First-principles data

When an ultrathin sheet of Hf₂SiAsTe₂ (#115) (1-layer slab) is calculated with PET-OMAD-S (machine-learned potential) (remark: doubtful: it includes the strain energy of another functional's geometry), the enthalpy of formation is -0.8 eV atom⁻¹.
When Ba₂SrPd (#71) is calculated with r2SCAN+SOC (remark: doubtful: it includes the strain energy of another functional's geometry), the enthalpy of formation is -0.4 eV atom⁻¹.
We ran LDA on In2ZrSe3 (P21/m) (remark: doubtful: it includes the strain energy of another functional's geometry) and found that its enthalpy of formation is -0.8 eV atom⁻¹.
We ran r²SCAN on Nb₃W₂Mo₄ (#164) and found that its enthalpy of formation is -0.1 eV atom⁻¹.
We ran MS-PBEl on Nb2CSb (R-3m) (remark: doubtful: it includes the strain energy of another functional's geometry) and found that its enthalpy of formation is -0.4 eV atom⁻¹.
When Y₃Cu₃PdGa₄ (#44) is calculated with PET-MAD-S 1.6 (machine-learned potential), the enthalpy of formation is -0.6 eV atom⁻¹.
We ran r²SCAN on YNiP₂ (#119) and found that its enthalpy of formation is -1.2 eV atom⁻¹.
When Ba2Al3GaSe8 (Pm) is calculated with r²SCAN, the enthalpy of formation is -1.5 eV atom⁻¹.
When Hf₂MnIr (#123) is calculated with PET-OMat-S (machine-learned potential), the enthalpy of formation is -0.7 eV atom⁻¹.
We ran r²SCAN on SnGe₃Si₃ (#160) and found that its enthalpy of formation is 0.1 eV atom⁻¹.
When SrP₃ (#12) is calculated with r²SCAN, the enthalpy of formation is -0.8 eV atom⁻¹.
We ran rVV10 on TeAsCl (#156) and found that its enthalpy of formation is -0.4 eV atom⁻¹.
When Sr₂Ir₂Si₅Ge (#38) is calculated with PET-MAD-S 1.6 (machine-learned potential), the enthalpy of formation is -0.7 eV atom⁻¹.
We ran LDA on NiAgCu₅ (#107) (remark: doubtful: it includes the strain energy of another functional's geometry) and found that its enthalpy of formation is 0.1 eV atom⁻¹.
When Y₈SnSb₃Te₄ (#166) is calculated with r²SCAN, the enthalpy of formation is -1.5 eV atom⁻¹.
We ran r2SCAN+D3(BJ) on RbKSb₂S₄ (#5) and found that its enthalpy of formation is -0.9 eV atom⁻¹.